TlInF3 (C2/m), (110) surface, 12.5 Å film by vdW-DF3-opt1 → theoretical electronic band gap 2.27 eV
PtTiNb2S8 (P3m1), Zr substituting for Nb (site 2 of 2), 1 in 8 by r2SCAN meta-GGA → electronic density of states near the Fermi level (within about 0.4 eV) 0.339 states/eV per atom
Ca3ZnAl3Sn2 (P31m, no. 157), Ge(Sn), substitution level 1/12 by DFT (PBEsol) → electronic density of states near the Fermi level (within about 0.4 eV) 0.352 states/eV per atom
SrBi2O6 (P-31m, no. 162), Ge(Bi), substitution level 1/6 by r2SCAN meta-GGA → substitutional energy -0.75 eV
Sc5CN4(001) surface (I4/m, no. 87), 6.7 Å thick layer by HSE06 hybrid DFT (remark: doubtful: it includes the strain energy of another functional's geometry) → surface energy γ 1.36 J m⁻²
thallium(III) fluoride(010) surface (Pnma, no. 62), 7.1 Å thick layer by DFT (PBEsol) → ionization potential (IP) 9.63 eV
ZrNiSi (P4/nmm, no. 129), Al(Ni), substitution level 1/8 by r2SCAN meta-GGA → electronic density of states near the Fermi level (within about 0.4 eV) 0.523 states/eV per atom
4H-lead iodide, sheet, 2-layer slab by rev-vdW-DF2 → conduction band minimum below the vacuum level 4.05 eV
NH4At (P-43m), (110) surface, 15.4 Å film by PET-MAD-S 1.6 (machine-learned potential) → surface energy γ 0.14 J m⁻²
Co3Al (Fm-3m, no. 225), Fe(Co) (next to 4 Al and 4 Co), substitution level 1/24 by r²SCAN+rVV10 → substitutional energy 0.13 eV
rock salt cadmium selenide, Na(Cd), substitution level 1/16 by HSE06 hybrid DFT → theoretical largest spacing between adjacent energy levels near the Fermi level 0.521 eV, theoretical energy gap between occupied and unoccupied states 0.000 eV [observed: undoped CdSe (P63mc): band gap 1.7 eV (300 K)]
TaMoCN (P3m1), neutral N interstitial, 32-atom cell, from the pure elements by DFT-LDA (remark: doubtful: it includes the strain energy of another functional's geometry) → formation enthalpy 2.41 eV
Hf2Ta3Mo3C8 (P1, no. 1), Ta(Hf)^{×} (site 1 of 2), 32-site supercell by DFT (PBEsol) (remark: doubtful: the cells may differ in a second way, such as a distortion that only some of them made, so their differences needn't come from the stated change) → electronic density of states near the Fermi level (within about 0.4 eV) 0.306 states/eV per atom
Y2Sb(110) surface (Pnma, no. 62), 7.6 Å thick layer by SOGGA (remark: doubtful: it includes the strain energy of another functional's geometry) → surface energy γ 1.14 J m⁻²
TaRh2Zn (I4/mmm, no. 139) by r²SCAN+SOC → formation energy from the elements -0.65 eV per atom
HfSn4S6Se4 (P3m1, no. 156), V(S)^{×} (site 4 of 6), 45-site supercell by optB88-vdW → theoretical largest spacing between adjacent energy levels near the Fermi level 0.430 eV, theoretical energy gap between occupied and unoccupied states 0.430 eV
Ba2ScPbO6 (Fm-3m), neutral C interstitial, 30-atom cell by r2SCAN meta-GGA (remark: doubtful: the average over energy may be far from the value at the Fermi level itself, and can even change the other way) → electronic density of states near the Fermi level (within about 0.4 eV) 0.089 states/eV per atom
MgLa2Y (I-4m2, no. 119), V(La)^{×} (site 1 of 2), 36-site supercell by r2SCAN meta-GGA → mean radial shift ⟨Δr⟩ of the defect's first neighbours (negative if inward) -0.063 angstrom, maximum displacement of a host atom from its unrelaxed position 0.278 angstrom
CsLiCdO2(010) surface (P-1, no. 2), 11.2 Å thick layer by DFT (PBEsol) → surface energy γ 0.54 J m⁻²
ScMnGe(001) surface (P4/nmm, no. 129), 13.4 Å thick layer by r2SCAN meta-GGA (remark: doubtful) → surface energy γ 1.01 J m⁻²
TiMo4(10-11) surface (R-3m, no. 166), 11.0 Å thick layer by HSE06 hybrid DFT → theoretical electronic band gap 0.00 eV
Sr2AgBi(110) surface (Fm-3m, no. 225), 5.6 Å thick layer by DFT (PBEsol) (remark: doubtful) → electron work function 2.95 eV
Rh2Pt7 (P-31m, no. 162) by r2SCAN meta-GGA → electronic density of states near the Fermi level (within about 0.4 eV) 1.526 states/eV per atom
Cs2CrF6(110) surface (Fm-3m, no. 225), 9.4 Å thick layer by HSE06 hybrid DFT → magnetic moment 0.22 Bohr magnetons per atom
MnFe3Co(010) surface (Imm2, no. 44), 5.2 Å thick layer by HSE06 hybrid DFT (remark: doubtful: the result may owe much to the strain of another method's geometry) → maximum local spin moment 3.979 μ_B
H2V2O5(100) surface (C2/m, no. 12), 11.9 Å thick layer by DFT (PBEsol) → surface energy γ 0.43 J m⁻²
Hf2Ti2C3N (R-3m, no. 166), V(N)^{×}, pure-element reservoirs, 32-atom supercell by DFT (PBEsol) → formation enthalpy 2.77 eV
Ba2Al3 (P-1), Zn substituting for Al (site 1 of 2), 1 in 18 by r²SCAN+SOC (remark: doubtful: it includes the strain energy of another functional's geometry) → substitutional energy 0.08 eV
ordered Rb0.5K2.5As (P3m1, no. 156) by DFT (PBEsol) → incompressibility 14 GPa
MgNi2In4 (R-3m), (10-11) surface, 3.7 Å film by HSE06 hybrid DFT (remark: doubtful) → electronic density of states near the Fermi level (within about 0.2 eV) 0.456 states/eV per atom
LaCuO3 (Imma), Pd substituting for Cu, 1 in 8 by MS-PBEl (remark: doubtful: it includes the strain energy of another functional's geometry) → substitutional energy -0.11 eV
ScTlGeBr6 (P312, no. 149) by r2SCAN meta-GGA → harmonic mean of the directional hole effective masses 2.414 m_e